DFT results

According to r²SCAN, Zr2TaB6(10-13) (No. 191) (remark: on (10−13), with the saddle 0.04 eV below the gas) has a barrier to splitting gaseous H2 in r2SCAN of 0 eV.

According to r2SCANh, Ag16HgZn7Si8Se32 (No. 82) has a magnetic moment of 0.00 μB per atom.

At the r2SCAN+rVV10, against HSE06's band edges level, a Mn-on-Zr substitution (MnZr) in 1T-zirconium disulfide (No. 164) shows a defect's acceptor level, above the valence-band top of 1.00 eV and a defect's deepest level, from the nearer band edge of 0.68 eV.

According to the study of adsorption in BEEF-vdW (on RPBE's structures), the (100) surface of MgCdGe2As4 (I-4) has a spread of the adsorption energy of OH over BEEF-vdW's ensemble of 0.25 eV, a spread of the adsorption energy of OOH over BEEF-vdW's ensemble of 0.36 eV and a spread of the adsorption energy of OH less that of OOH over BEEF-vdW's ensemble of 0.18 eV.

At the r²SCAN level, YZr4N4(310) (No. 87) (remark: on (310), next to Y and Zr) shows an energy of H2's fragments side by side in r2SCAN of -1.77 eV.

According to HSE06, Sr2Sb2O5 (No. 11) has a theoretical least direct gap of 3.28 eV, a theoretical band gap with spin-orbit coupling of 3.13 eV, a density of 4.96 g/cm³ and an energy above competing phases of -57 meV/atom.

At the r2SCAN, harmonic level, Sc17B36Sb (No. 166) shows a lowest optical phonon at Γ (negative if imaginary) by r2SCAN of 86 cm⁻¹, a highest phonon at Γ without the LO shift by r2SCAN of 805 cm⁻¹, a lowest phonon among the waves that double the cell (negative if imaginary) by r2SCAN of 80 cm⁻¹, a most imaginary phonon (negative, or 0 if there is none) by r2SCAN of 0 cm⁻¹, a top of the phonon spectrum by r2SCAN of 806 cm⁻¹ and a mean phonon frequency by r2SCAN of 483 cm⁻¹.

According to the study of doping limits (r2SCAN, against HSE06's band edges), AgIn5S8 (No. 216) has a n-type doping limit below the conduction-band bottom of -0.76 eV and a p-type doping limit above the valence-band top of 0.78 eV.

At the r²SCAN level, ordered Mg0.2Zn0.8S(310) (No. 36) shows a surface energy of 0.53 J/m².

At the r²SCAN level, hollandite titanium dioxide(310) (No. 87) shows a surface energy of 0.56 J/m². In the lab, TiO2 (rutile, P42/mnm) shows a mean surface energy of 2.2 J/m² (calorimetry).

According to HSE06, Ir3Si5 (No. 14) has a volume of 14.6 Å³ per atom.

According to G0W0 with spin-orbit coupling, IrS4 (No. 11) has a theoretical band gap of 1.55 eV.

At the r2SCAN+rVV10 level, Zr5Ge3 (No. 193) shows a formation energy of -0.90 eV per atom.

According to r2SCAN+rVV10, Sc2GeTe4 (No. 166) has a shear modulus of 21 GPa and a Young's modulus of 53 GPa.

According to r²SCAN, Lu17Al6WO36 (P1) has a density of 8.78 g/cm³, an energy above competing phases of 81 meV/atom and a cohesive energy of 7.01 eV/atom.

At the r²SCAN level, Ca2PtIrO6 (C2/m) shows a largest atomic moment of 0.45 μB, a magnetisation of 0.00 T and a lead of parallel spins over the best other order of -14 meV per magnetic atom.

At the r2SCAN+U level, the (01-1) surface of Lu2V2O7 (P-1) (on: cation) shows an adsorption energy of CO on a metal or metalloid ion of -1.17 eV.

At the HSE06+D3 level, MgZnC8O8N12H20Cl4 (P-1) shows a volume of 10.2 Å³ per atom.

At the r2SCAN+rVV10 level, TiS3 (P21/m) shows a theoretical excess of a free layer's least direct gap over its band gap of 0.00 eV, a depth of a free layer's highest filled level below the vacuum's of 5.59 eV, a step in the vacuum level across a free layer of 0.00 eV, a theoretical excess of a free layer's band gap over the crystal's of 0.03 eV and a net moment of a free layer of 0 μB per nm².

At the r2SCAN+rVV10 level, CdInBr3 (No. 62) shows a volume of 29.4 Å³ per atom.

At the a fit to the RPA's screening (on r2SCAN's bands) level, CdZnGe2As4 (I-4) shows an inverse range of the screening of 1.19 Å⁻¹.

At the r²SCAN level, YMnIr(103) (No. 74) shows a surface energy of 1.68 J/m².

At the r²SCAN level, PbLa24Ti11O60 (No. 6) shows a volume of 15.6 Å³ per atom.

According to r2SCAN+rVV10, ZrV2Ga4 (I4/mmm) has a largest atomic moment of 1.38 μB, a magnetisation of 0.00 T, a size of the spin polarisation at Fermi level of 0.00 % and a lead of parallel spins over the best other order of -98 meV per magnetic atom.

According to the study of a defect (r2SCAN+rVV10, against HSE06's band edges), an Ag-on-Sn substitution (AgSn) in ordered Sn0.5Ge0.5Te (No. 6) has a defect's formation energy in mid-gap, under the growth that favours it of -0.34 eV and a defect's formation energy in mid-gap on its cheapest site, under the growth that favours it of -0.34 eV.

According to r2SCAN+rVV10, Y2BC2(001) (No. 139) has a work function of 3.25 eV.

According to r²SCAN, the (130) surface of Hf3GaC (Cmcm) has a surface energy of 2.03 J/m².

At the r2SCAN+rVV10 level, Hf3Ni3Sb4 (No. 220) shows a density of 10.87 g/cm³, an energy above competing phases of 25 meV/atom and a cohesive energy of 5.23 eV/atom.

At the r²SCAN level, Y8CrNi8Bi7 (No. 216) shows a density of 8.37 g/cm³, an energy above competing phases of 128 meV/atom, a cohesive energy of 4.34 eV/atom and a states at Fermi level of 0.18 per eV per atom.

According to r2SCAN+rVV10, a neutral Se vacancy in CsHg4Ga5Se12 (P1) (Se-rich) has a formation energy of 1.46 eV.

According to r²SCAN, BiScS3(001) (No. 62) (remark: on (001), next to Bi and S) has a barrier to splitting gaseous H2 in r2SCAN of 1.666 eV, a barrier to splitting adsorbed H2 in r2SCAN of 1.72 eV, a transition-state energy for splitting H2 in r2SCAN of 1.67 eV and an energy of H2's fragments side by side in r2SCAN of 1.35 eV.

At the r2SCANh level, monoclinic SrBiO3 shows a formation energy of -1.96 eV per atom.